DFT results

crystal  symmetry  functional  lattice parameter a [angstrom]  lattice constant b [angstrom]  c lattice constant [angstrom]  density [g/cm³]  mean distance to the closest neighbouring atom [angstrom]  cell angle beta (conventional cell) [deg]
ordered Cd₀.₂₅Zn₀.₇₅Se₀.₅Te₀.₅  Pm  DFT-PBEsol  7.297  4.220  7.327  5.638  2.511  109.6